Calculated properties

- rock-salt PbSe [Fm-3m], neutral F interstitial, 32-atom cell, Pb-rich: LAK (remark: doubtful: it includes the strain energy of another functional's geometry) E_f -2.15 eV
- Ge2Si [C2/m]: SCAN theoretical largest E_g near the Fermi energy 0.701 eV, theoretical HOMO-LUMO gap 0.701 eV
- La4MnFe3Si4 [I-42m]: PET-OMat-S (machine-learned potential) volume per atom 20.4 Å³ per atom
- ZnSnO3 [C2/m]: DFT-LDA (remark: doubtful) hole effective mass (harmonic mean over directions) 2.748 m_0
- Cu2CoO3(1 0 0) surface [Pmmn], 5.7 Å thick film: LDA+U (remark: not the ground state) work function φ 5.79 eV
- Ta2NbGe6, (001) thin film, thickness ≈ 14 Å, indexed as {0001} in the underlying hexagonal cell: DFT (PBE) DOS near E_F (about ±0.2 eV) 0.652 states/eV per atom
- Co2GeSi [P21], (100) surface, 9.0 Å film: DFT (PBE) theoretical bandgap energy 0.00 eV
- monoclinic AlNbO4 [C2/m], (100) surface, 17.4 Å film: DFT (PBE) (remark: doubtful: it includes the strain energy of another functional's geometry) specific surface energy 1.38 J/m2
- In2Te3 [R-3m], ultrathin sheet, 3-layer: r2SCAN+rVV10 theoretical bandgap energy 0.00 eV [measured: bulk In2Te3 (α, F-43m): band gap = 1.12 eV (300 K, electrical)]
- InGaAsSb(11-20) surface [P3m1], 6.6 Å thick film: PBE+D3 ionization potential (IP) 4.92 eV
- Y3Al2(1 0 0) surface [P4_2/mnm], 16.5 Å thick film: DFT (PBE) work function φ 3.24 eV
- La3LuO4Cl4 [I4mm]: r2SCAN meta-GGA theoretical bandgap energy 4.70 eV